DFT results

individual Ru ad-atom on Ru(0001) whose topmost layer has one in four atoms replaced by Mg | transition-state theory on PBEsol (remark: not checked against measurements; the added element's arrangement is assumed) | rate per path of hopping in the easiest direction (25 °C) 1.3e-20 s⁻¹ | rate per path of hopping in the easiest direction (100 °C) 4.3e-14 s⁻¹ | rate per path of hopping in the easiest direction (250 °C) 1.2e-06 s⁻¹ | rate per path of hopping in the easiest direction (400 °C) 0.017 s⁻¹
a single Cu adatom on W(110) with Au in a quarter of its top layer | transition-state theory on RPBE with r2SCAN+rVV10's prefactor (remark: not checked against measurements; the added element's arrangement is assumed) | rate per path of hopping in the easiest direction (25 °C) 300 s⁻¹ | rate per path of hopping in the easiest direction (100 °C) 29000 s⁻¹ | rate per path of hopping in the easiest direction (250 °C) 5.1e+06 s⁻¹ | rate per path of hopping in the easiest direction (400 °C) 9.1e+07 s⁻¹